Computed values

Q: What does r2SCAN-D4//ωB97X-D3(BJ) give for the gas-phase dissociation SiCl2(OiPr) → SiCl(OiPr) + Cl (remark: not checked against measurements)?
A: The ΔE_diss(0 K) is 3.01 eV.